First-principles data

r2SCAN predicts that SrAg2Al (space group R-3m) has a main component Vzz of the EFG tensor at Sr of -5.04 ×10²¹ V/m², an EFG asymmetry (Sr) of 0.00, a magnitude of the Sr quadrupole coupling constant of 37.2 MHz, a maximum strontium nuclear quadrupole resonance (NQR) frequency of 6.20 MHz, a main component Vzz of the EFG tensor at Ag of 12.0 ×10²¹ V/m² and an EFG asymmetry (Ag) of 0.00.
r2SCAN+rVV10 predicts that C9H10BF4NO2 (space group P-1) has a main component Vzz of the EFG tensor at B of 0.37 ×10²¹ V/m², an EFG asymmetry (B) of 0.44, a magnitude of the B quadrupole coupling constant of 0.363 MHz, a maximum boron nuclear quadrupole resonance (NQR) frequency of 0.188 MHz, a main component Vzz of the EFG tensor at N of 2.42 ×10²¹ V/m² and an EFG asymmetry (N) of 0.46.
r2SCAN predicts that BaAgScSe2S (space group Cmcm) has a main component Vzz of the EFG tensor at Sc of 1.39 ×10²¹ V/m², an EFG asymmetry (Sc) of 0.04, a magnitude of the Sc quadrupole coupling constant of 7.40 MHz, a maximum scandium nuclear quadrupole resonance (NQR) frequency of 1.59 MHz, a main component Vzz of the EFG tensor at Se of 6.73 ×10²¹ V/m² and an EFG asymmetry (Se) of 0.64.
r2SCAN predicts that Ni4Pd (space group Immm) has a main component Vzz of the EFG tensor at Pd of -1.95 ×10²¹ V/m², an EFG asymmetry (Pd) of 0.87, a magnitude of the Pd quadrupole coupling constant of 31.1 MHz and a maximum palladium nuclear quadrupole resonance (NQR) frequency of 8.42 MHz.
r2SCAN predicts that Sm3CuGeS7 (space group P63) has a main component Vzz of the EFG tensor at Cu of 8.59 ×10²¹ V/m², an EFG asymmetry (Cu) of 0.00, a magnitude of the Cu quadrupole coupling constant of 45.7 MHz, a maximum copper nuclear quadrupole resonance (NQR) frequency of 22.8 MHz, a main component Vzz of the EFG tensor at Ge of -2.30 ×10²¹ V/m² and an EFG asymmetry (Ge) of 0.00.
r2SCAN predicts that BaIn2O4 (space group Fd-3m) has a main component Vzz of the EFG tensor at Ba of 0.00 ×10²¹ V/m², a main component Vzz of the EFG tensor at In of -9.68 ×10²¹ V/m², an EFG asymmetry (In) of 0.00, a magnitude of the In quadrupole coupling constant of 181 MHz, a maximum indium nuclear quadrupole resonance (NQR) frequency of 30.1 MHz and a main component Vzz of the EFG tensor at O of -6.81 ×10²¹ V/m².
r2SCAN+rVV10 predicts that Rb2AgCrSe4 (space group Fddd) has a main component Vzz of the EFG tensor at Cr of 2.13 ×10²¹ V/m², an EFG asymmetry (Cr) of 0.14, a magnitude of the Cr quadrupole coupling constant of 7.74 MHz, a maximum chromium nuclear quadrupole resonance (NQR) frequency of 3.88 MHz, a main component Vzz of the EFG tensor at Se of -8.99 ×10²¹ V/m² and an EFG asymmetry (Se) of 0.59.
r2SCAN predicts that LaMgGa (space group P-62m) has a main component Vzz of the EFG tensor at La of 11.4 ×10²¹ V/m², an EFG asymmetry (La) of 0.53, a magnitude of the La quadrupole coupling constant of 56.7 MHz, a maximum lanthanum nuclear quadrupole resonance (NQR) frequency of 11.8 MHz, a main component Vzz of the EFG tensor at Mg of -0.46 ×10²¹ V/m² and an EFG asymmetry (Mg) of 0.31.
r2SCAN+rVV10 predicts that FrAlSe2 (space group C2/c) has a main component Vzz of the EFG tensor at Fr of 12.4 ×10²¹ V/m², an EFG asymmetry (Fr) of 0.11, a main component Vzz of the EFG tensor at Al of -0.42 ×10²¹ V/m², an EFG asymmetry (Al) of 0.12, a magnitude of the Al quadrupole coupling constant of 1.50 MHz and a maximum aluminum nuclear quadrupole resonance (NQR) frequency of 0.449 MHz.
r2SCAN predicts that Ba5In2Al3Sn (space group P-6m2) has a main component Vzz of the EFG tensor at In of -1.48 ×10²¹ V/m², an EFG asymmetry (In) of 0.00, a magnitude of the In quadrupole coupling constant of 27.6 MHz, a maximum indium nuclear quadrupole resonance (NQR) frequency of 4.61 MHz, a main component Vzz of the EFG tensor at Al of 0.72 ×10²¹ V/m² and an EFG asymmetry (Al) of 0.99.
r2SCAN predicts that Ca2GeSi (space group P21/m) has a main component Vzz of the EFG tensor at Ge of -9.41 ×10²¹ V/m², an EFG asymmetry (Ge) of 0.73, a magnitude of the Ge quadrupole coupling constant of 44.6 MHz, a maximum germanium nuclear quadrupole resonance (NQR) frequency of 7.10 MHz, a main component Vzz of the EFG tensor at Si of -3.98 ×10²¹ V/m² and an EFG asymmetry (Si) of 0.77.
r2SCAN+U gives FrK2VO4 (space group I-42m) a main component Vzz of the EFG tensor at Fr of -16.5 ×10²¹ V/m², an EFG asymmetry (Fr) of 0.00, a main component Vzz of the EFG tensor at K of 4.06 ×10²¹ V/m², an EFG asymmetry (K) of 0.00, a magnitude of the K quadrupole coupling constant of 5.92 MHz and a maximum potassium nuclear quadrupole resonance (NQR) frequency of 2.96 MHz.
r2SCAN gives Zr10Sn3Sb3 (space group P-62m) a main component Vzz of the EFG tensor at Sn of 10.4 ×10²¹ V/m², an EFG asymmetry (Sn) of 0.85, a main component Vzz of the EFG tensor at Sb of -9.57 ×10²¹ V/m², an EFG asymmetry (Sb) of 0.88, a magnitude of the Sb quadrupole coupling constant of 126 MHz and a maximum antimony nuclear quadrupole resonance (NQR) frequency of 33.9 MHz.
r2SCAN gives Zr4PS5 (space group C2/m) a main component Vzz of the EFG tensor at P of 0.29 ×10²¹ V/m² and an EFG asymmetry (P) of 0.32.
r2SCAN predicts that Fe3Ni4Pd (space group Pmma) has a main component Vzz of the EFG tensor at Pd of -2.75 ×10²¹ V/m², an EFG asymmetry (Pd) of 0.47, a magnitude of the Pd quadrupole coupling constant of 43.9 MHz and a maximum palladium nuclear quadrupole resonance (NQR) frequency of 12.7 MHz.
r2SCAN predicts that NaLiAlTi(PO4)3 (space group C2) has a main component Vzz of the EFG tensor at Ti of 0.69 ×10²¹ V/m², an EFG asymmetry (Ti) of 0.76, a magnitude of the Ti quadrupole coupling constant of 4.10 MHz and a maximum titanium nuclear quadrupole resonance (NQR) frequency of 0.826 MHz.